At the hybrid DFT (HSE06) level, wurtzite-type Al0.75Sc0.25N with lanthanum substituted on 2.08% of the cation sites (stress-free, one quasi-random Al35Sc12LaN48 cell, single domain) (remark: the same calculation in r2SCAN+rVV10 missed its lab check) shows a d33 of 14.6 pm/V, a d31 of -5.5 pm/V, a d15 of -3.3 pm/V and a d33,f (clamped film, along c) of 8.99 pm/V.

According to transition-state theory on r2SCAN+rVV10, (cyclopentadienyl)tris(dimethylamido)hafnium adsorbed on a full inhibitor layer of butanoic acid (bound by nPrCOOH → C4H7O2* + ½ H2; 6.3 per nm²), less one molecule per cell, on bare (0001) face of ruthenium (1.57 nm² cell, gas at 10 Pa) (remark: not checked against measurements; with estimated vibrations) has a log10 θeq of the intact molecule at 250 °C, neglecting reactions of -9.7.

At the BEEF-vdW on rev-vdW-DF2 geometries level, an ordered monolayer of the carboxylic acid C12H22O2 (R-COOH → RCOO* + ½ H2, R = undec-10-enyl) on bare Cu(111) (3.64 molecules per nm², 1 per cell) (remark: not checked against measurements) shows a reaction energy per molecule relative to the uncoated surface and gas-phase molecules (negative = favorable) of -1.12 eV and a substrate work function before coating of 4.99 eV.

According to PBEsol on r2SCAN+rVV10 geometries, an unsupported 8-cation-layer HfO2 (110) slab cleaved from the cubic Fm-3m phase (with 2 H2O taken up on each face per 36 Å² cell) (remark: not checked against measurements; the film left that phase as it relaxed, and what it became depends on the search) has a surface excess energy per unit area relative to the parent crystal and gaseous H2O at 0 K, averaged over both sides of -0.408 J/m2 and an energy with respect to the bulk monoclinic (P21/c) phase and isolated H2O at 0 K of 89.0 meV per cation.

At the B2GP-PLYP-D3(BJ)//ωB97X-D3(BJ) level, gaseous RhF3 (name: rhodium trifluoride) (remark: not checked against measurements; a ground state's spin is unsure) shows an adiabatic ionization energy of 11.42 eV and an AEA of 3.53 eV.

At the DFT (r2SCAN) level, an In atom (bonded to 6 O at 2.11 to 2.46 Å) in In-Zn-O in the amorphous phase (In:Zn at. ratio 1:1) (defect-free, quenched sample 3) (remark: such values missed their lab check, which had only other elements; a learned potential made the glass) shows a nuclear quadrupole interaction constant C_Q(¹¹⁵In) of 220 MHz and a quadrupolar asymmetry parameter ηQ of 0.57.

At the DFT (LDA) level, (Mg, Zr)-codoped w-AlN with Mg on 16.7% and Zr on 16.7% of cation sites ((0001) film at -2% biaxial strain, one quasi-random Al32Mg8Zr8N48 cell, single domain) (remark: not checked against measurements) shows a piezoelectric coefficient e33 of 1.99 C/m2, a piezoelectric coefficient e31 of -0.78 C/m2, a piezoelectric coefficient e15 of -0.52 C/m2 and a piezoelectric stress constant e31,f of a clamped thin film of -1.73 C/m2.

According to scalar-relativistic r2SCAN, an isolated I⁰–Pt⁰ atom pair (lowest electronic state found, the interaction energy over the bare nuclei's repulsion) (remark: not checked against measurements; lacks spin-orbit coupling, which matters here) has a screening function at an interatomic distance of 2 Å of -1.84e-05 and a screening function at an interatomic distance of 2.2 Å of -9.86e-05.